crystal & symmetry & method & result \\
\hline
KNa3In9 & #64 & r²SCAN & nearest-neighbour spacing d(In–In) 2.91 Å; distance between the nearest sodium and indium atoms 3.10 Å; distance between the nearest potassium and indium atoms 3.55 Å \\
TbHICl & #160 & r2SCAN+rVV10 & distance between the nearest terbium and hydrogen atoms 2.24 Å; distance between the nearest terbium and chlorine atoms 2.80 Å; distance between the nearest hydrogen and iodine atoms 3.08 Å \\
Dy2Ir3Ge5 & #72 & r²SCAN & distance between the nearest iridium and germanium atoms 2.37 Å; distance between the nearest dysprosium and germanium atoms 2.95 Å \\
C3H10BF4N & #11 & r2SCAN+rVV10 & distance between the nearest hydrogen and nitrogen atoms 1.03 Å; distance between the nearest carbon and hydrogen atoms 1.09 Å; distance between the nearest boron and fluorine atoms 1.40 Å \\